Computed values

r2SCAN+SOC predicts that the Zr-Al compound Zr$_{2}$Al [Cmcm, #63] (remark: doubtful: it includes the strain energy of another functional's geometry) has an enthalpy of formation of -0.32 eV/atom.
SCAN+rVV10 gives thallium potassium cadmium oxide (TlKCdO$_{2}$) [I4mm, #107] (remark: doubtful: it includes the strain energy of another functional's geometry) an enthalpy of formation of -0.93 eV/atom.
GGA-PBEsol gives Cu1 Pd1 Se2 Te2 [P2, #3] (4 + 4 superlattice) an enthalpy of formation of -0.19 eV/atom.
GGA-PBEsol predicts that the Sc-Cu-Ag-Sn compound ScCu$_{2}$Ag$_{2}$Sn [P-4m2, #115] (2 + 2 superlattice) has an enthalpy of formation of -0.15 eV/atom.
GGA-PBEsol gives Sr2In2Sn3 [C2/m] an enthalpy of formation of -0.47 eV/atom.
WC predicts that Cr2Mn3In [P4/mmm] (remark: doubtful: it includes the strain energy of another functional's geometry) has an enthalpy of formation of 0.13 eV/atom.
PET-MAD-S 1.6 (machine-learned potential) predicts that At4 Cd1 Mg1 [I-4, #82] (3 + 3 superlattice) (remark: doubtful: it relaxed to a cell whose proportions differ from the given one's by over 8%) has an enthalpy of formation of -0.89 eV/atom.
GGA-PBEsol gives V2Ru2CoNiPt2 [Pmmm] (1 + 1 superlattice) an enthalpy of formation of -0.32 eV/atom.